crystal  space group  case  theory  electron affinity (EA) [eV]
Al2NP  R3m  (11-20) surface, 5.2 Å film  HSE06  4.08
ZnTe  -  (10-10) film, about 11 Å thick  PBE  3.65